1. ScZrRu in C2/m, no. 12: r2SCAN plasma frequency 3.61 eV, rms Fermi velocity ⟨v_F²⟩^(1/2) 3.13 ×10⁵ m/s, λ × ρ_0 13.0 ×10⁻¹⁶ Ω m², lowest Drude plasma frequency 3.28 eV, maximum plasma frequency 3.94 eV, ρ_0λ along the best axis 10.5 ×10⁻¹⁶ Ω m²
2. Ca₃Y₃ScSe₈ in R3̄m, no. 166: r2SCAN+rVV10 plasma frequency 3.15 eV, rms Fermi velocity ⟨v_F²⟩^(1/2) 5.93 ×10⁵ m/s, λ × ρ_0 29.8 ×10⁻¹⁶ Ω m², lowest Drude plasma frequency 2.89 eV, maximum plasma frequency 3.28 eV, ρ_0λ along the best axis 28.5 ×10⁻¹⁶ Ω m²